Calculated properties

## bond cleavage in H2O* yielding OH* and H* on the (10-15) facet of Ru after preadsorption of 1.8 C5H4Et per nm², lateral cell area: 1.69 nm²
rev-vdW-DF2 results
remark: this method missed its lab check on clean surfaces' barriers; any barrier to entering the layer is left out
TS energy vs. gas-phase reactant: -0.10 eV

## elementary step (CH3)3CNH2* → CH3C(CH2)(CH3)NH2* + H* on PF3-covered Ir(111) with 2.9 preadsorbed PF3 per nm², lateral cell area: 1.03 nm²
r2SCAN+rVV10//rev-vdW-DF2 results
remark: the same calculation in rev-vdW-DF2 missed its lab check on clean surfaces' barriers; any barrier to entering the layer is left out
TS energy vs. gas-phase reactant: -1.12 eV

## surface step CH3OH* → CH3* + OH* on Mo (321) precovered by 1.2 C6H5C2H5 per nm², 1.67 nm² cell, PhEt: ethylbenzene
optB88-vdW//rev-vdW-DF2 results
remark: the same calculation in rev-vdW-DF2 missed its lab check on clean surfaces' barriers; any barrier to entering the layer is left out
TS energy vs. gas-phase reactant: -0.18 eV

## the reaction CH3CH(CH3)OH* → CH3C(CH3)OH* + H* on Rh(111) precovered with 1.9 acac per nm², 1.57 nm² cell, acac: acetylacetonate
r2SCAN+rVV10//rev-vdW-DF2 results
remark: the same calculation in rev-vdW-DF2 missed its lab check on clean surfaces' barriers; the barrier may be too high, as the path starts above the reactants' lowest state; any barrier to entering the layer is left out; the slab's lower magnetic state isn't used
TS energy vs. gas-phase reactant: -0.16 eV